Calculated properties

In2Ga3BAs6 (Pmm2), neutral Ga-on-In antisite (site 1 of 2), 24-atom cell; HSE06 hybrid DFT; theoretical largest energy gap near the Fermi level: 0.794 eV; theoretical energy separation between the highest filled and lowest empty states: 0.794 eV
RbTaP2O8 (C2/m); AK13; theoretical largest energy gap near the Fermi level: 3.959 eV; theoretical energy separation between the highest filled and lowest empty states: 3.959 eV
Y3O4Cl (Cmcm, orthorhombic), neutral oxygen monovacancy (V_{O}) (site 1 of 3), 32-atom cell; vdW-DF-C09; theoretical largest energy gap near the Fermi level: 2.927 eV; theoretical energy separation between the highest filled and lowest empty states: 0.949 eV
In2SiO5 (P-1, triclinic); GW (G₀W₀@r²SCAN); theoretical largest energy gap near the Fermi level: 4.387 eV; theoretical energy separation between the highest filled and lowest empty states: 4.387 eV
InGa3P2As2 (Amm2), neutral Ga vacancy (site 1 of 2), 32-atom cell; HSE06 hybrid DFT; theoretical largest energy gap near the Fermi level: 1.170 eV; theoretical energy separation between the highest filled and lowest empty states: 0.000 eV
Zn7S4Se3 (Cm, monoclinic), neutral sulfur monovacancy (V_{S}) (site 1 of 4), 28-atom cell; DD-RSH-CAM; theoretical largest energy gap near the Fermi level: 3.015 eV; theoretical energy separation between the highest filled and lowest empty states: 3.015 eV
MgCd3HgTe5 (R3m); DFT (PBEsol); theoretical largest energy gap near the Fermi level: 0.343 eV; theoretical energy separation between the highest filled and lowest empty states: 0.343 eV
CdZnTe2 (R3m, rhombohedral); OFR2; theoretical largest energy gap near the Fermi level: 0.904 eV; theoretical energy separation between the highest filled and lowest empty states: 0.904 eV
chalcopyrite-type ZnSiP2, iridium at the silicon position (Ir_{Si}), 1 in 10; HSE06 hybrid DFT; theoretical largest energy gap near the Fermi level: 0.570 eV; theoretical energy separation between the highest filled and lowest empty states: 0.501 eV; M_tot per cell: 1 Bohr magnetons; maximum site-projected spin moment: 0.312 Bohr magnetons [experiment: undoped ZnSiP2 (I-42d): band gap 2.13 eV (77 K, pseudodirect or indirect, weak, E perpendicular to c, possibly defect-related, absorption)]
Sc2Mn2O7 (Fd-3m, cubic), yttrium at the scandium position (Y_{Sc}), 1 in 8; HSE06 hybrid DFT; theoretical largest energy gap near the Fermi level: 2.911 eV; theoretical energy separation between the highest filled and lowest empty states: 2.911 eV; M_tot per cell: 24 Bohr magnetons; maximum site-projected spin moment: 2.791 Bohr magnetons
K3Cu3As2 (R-3m, rhombohedral), neutral potassium monovacancy (V_{K}) (14-fold site), 32-atom cell; HSE06 hybrid DFT; theoretical largest energy gap near the Fermi level: 1.849 eV; theoretical energy separation between the highest filled and lowest empty states: 0.000 eV
BaTa6O16 (Amm2, orthorhombic), phosphorus at the oxygen position (P_{O}) (site 10 of 10), 6.25% P; SOGGA11-X; theoretical largest energy gap near the Fermi level: 3.574 eV; theoretical energy separation between the highest filled and lowest empty states: 3.574 eV; M_tot per cell: 1 Bohr magnetons; maximum site-projected spin moment: 0.370 Bohr magnetons
AgCuInGaTe4 (I-4); r²SCAN+D4; theoretical largest energy gap near the Fermi level: 0.588 eV; theoretical energy separation between the highest filled and lowest empty states: 0.588 eV
CdZnI4 (P-4m2, tetragonal); HSE06+D3(BJ); theoretical largest energy gap near the Fermi level: 3.262 eV; theoretical energy separation between the highest filled and lowest empty states: 3.262 eV
Mg2AgAlTe4 (I-42m); DD-PBE0; theoretical largest energy gap near the Fermi level: 2.791 eV; theoretical energy separation between the highest filled and lowest empty states: 2.791 eV
MnPdO4 (P21/c); HSE12s; theoretical largest energy gap near the Fermi level: 1.725 eV; theoretical energy separation between the highest filled and lowest empty states: 1.725 eV; maximum site-projected spin moment: 2.754 Bohr magnetons
betaII-Li2FeSiO4, antimony at the iron position (Sb_{Fe}), 1 in 4; HSE06 hybrid DFT (remark: doubtful); theoretical largest energy gap near the Fermi level: 2.666 eV
CdZn2Te3 (Cmc21, orthorhombic), arsenic at the tellurium position (As_{Te}) (next to 1 Cd and 3 Zn), 1 in 18; HSE06 hybrid DFT (remark: doubtful: a missing or small moment may come from starting with too little spin, or none); theoretical largest energy gap near the Fermi level: 1.886 eV
Sn3Pt2S8Se2 (P3m1, trigonal), neutral sulfur monovacancy (V_{S}) (site 3 of 8), 60-atom cell; AK13; theoretical largest energy gap near the Fermi level: 0.951 eV; theoretical energy separation between the highest filled and lowest empty states: 0.951 eV
CaV2O6 (C2/c), Sn substituting for V, 1 in 8; DD-RSH-CAM; theoretical largest energy gap near the Fermi level: 5.785 eV; theoretical energy separation between the highest filled and lowest empty states: 5.785 eV; M_tot per cell: 1 Bohr magnetons; maximum site-projected spin moment: 0.886 Bohr magnetons
Ag2Cr3TaS8 (P2/m, monoclinic); PBEsol+U (remark: not the ground state); theoretical largest energy gap near the Fermi level: 0.323 eV; theoretical energy separation between the highest filled and lowest empty states: 0.323 eV
Mo2SSeTe2 (Pm, monoclinic); DSH; theoretical largest energy gap near the Fermi level: 1.069 eV; theoretical energy separation between the highest filled and lowest empty states: 1.069 eV
Ca2LaNbO6 (R3, rhombohedral), sulfur at the oxygen position (S_{O}) (next to 2 Ca, 1 La and 1 Nb), 1 in 18; r2SCAN meta-GGA; theoretical largest energy gap near the Fermi level: 3.253 eV; theoretical energy separation between the highest filled and lowest empty states: 3.253 eV
SrBi2O4 (C2/m, monoclinic), selenium at the bismuth position (Se_{Bi}) (site 2 of 2), 1 in 8; HSE06 hybrid DFT (remark: doubtful: a missing or small moment may come from starting with too little spin, or none); theoretical largest energy gap near the Fermi level: 3.045 eV; theoretical energy separation between the highest filled and lowest empty states: 0.000 eV
ferroelectric orthorhombic ZrO2, hafnium at the zirconium position (Hf_{Zr}), 1 in 8; DFT-LDA; theoretical largest energy gap near the Fermi level: 3.779 eV; theoretical energy separation between the highest filled and lowest empty states: 3.779 eV [experiment: ZrO2 (phase not stated): band gap 5.8 eV (gate oxide)]
CdI2-type NiO2, beryllium at the nickel position (Be_{Ni}), 1 in 9; r²SCAN+D3(BJ) (remark: doubtful); theoretical largest energy gap near the Fermi level: 0.757 eV
YSc4InN6 (Pm, monoclinic), lead at the scandium position (Pb_{Sc}) (site 2 of 4), 1 in 16; r²SCAN+rVV10; theoretical largest energy gap near the Fermi level: 0.831 eV; theoretical energy separation between the highest filled and lowest empty states: 0.000 eV
Te4O9 (R-3, rhombohedral); HSE06+D3(BJ); theoretical largest energy gap near the Fermi level: 3.572 eV; theoretical energy separation between the highest filled and lowest empty states: 3.572 eV
Cu2SiS3 (Cmc21, orthorhombic); MS-PBEl; theoretical largest energy gap near the Fermi level: 1.633 eV; theoretical energy separation between the highest filled and lowest empty states: 1.633 eV [experiment: Cu2SiS3 (phase not stated): band gap 2.56 eV]
Mg3CdZn4O8 (C2, monoclinic), aluminum at the zinc position (Al_{Zn}) (site 2 of 3), 25% Al; HSE06 hybrid DFT; theoretical largest energy gap near the Fermi level: 2.741 eV; theoretical energy separation between the highest filled and lowest empty states: 0.000 eV
BaYAgSSe2 (Cmcm, orthorhombic), bismuth at the selenium position (Bi_{Se}), 1 in 12; DD-r²SCANH (remark: doubtful); theoretical largest energy gap near the Fermi level: 0.674 eV
AgTeO3 (P21/m, monoclinic), bismuth at the tellurium position (Bi_{Te}) (6-fold site), 1 in 8; MS0; theoretical largest energy gap near the Fermi level: 0.751 eV; theoretical energy separation between the highest filled and lowest empty states: 0.069 eV